First-principles data

With PBEsol, we obtain for an As_{S} center (site 4 of 4) in SrB4S7 [Pmn21, orthorhombic] (7.14% As doping) a total magnetic moment per cell of 1.001 Bohr magnetons and a largest local magnetic moment (spin contribution) of 0.339 Bohr magnetons.